DFT results

Calculations on the product complex of the gas-phase ligand exchange Ti(N(CH3)2)4 + AlCl3 → Ti(N(CH3)2)3Cl + Al(N(CH3)2)Cl2 (singlet spin state) with ωB97X-D3(BJ) yield a Al-N distance (bond that the reaction forms) of 1.86 Å and a Al-N Mayer bond order (bond that the reaction forms) of 0.80.

Calculations on Be on Al's site in alpha-Al2O3 (R-3c) (in its lowest form at each charge) with DD-r²SCAN (remark: the supercell may bias an open shell's anisotropy; not checked against measurements) yield a slope of the formation energy with tensile biaxial strain in the (001) plane (charge 0) of 55 meV/%, a slope of the formation energy with tensile strain under uniaxial stress along [100] (charge 0, minimum over orientations) of 12 meV/% and a slope of the formation energy with tensile strain under uniaxial stress along [100] (charge 0, maximum over orientations) of 23 meV/%.